DFT results

Formula	Symmetry	Method	Compression modulus [GPa]
CaThI6	C2/m, monoclinic	PET-MAD-S 1.6+D3(BJ) (machine-learned potential)	11
Pb5SnS5Se	P3m1	PET-MAD-S 1.6 (machine-learned potential)	55